Calculated properties

[SevenNet-l3i5 (machine-learned potential)] AuSn8Sb (space group C222), +0.75% biaxial strain in the (010) plane: mean atomic volume = 28.2 Å^3/atom